{"compound": "tetragonal Si2Ge", "space_group": "P4_32_12, #96", "method": "DFT-PBEsol", "formation energy from the elements [eV atom⁻¹]": 0.1}
{"compound": "Ag8Sb", "space_group": "I4/mmm", "system": "(100) surface, 13.0 Å film", "method": "hybrid DFT (HSE06)", "DOS near E_F (about ±0.2 eV) [states/eV per atom]": 0.285}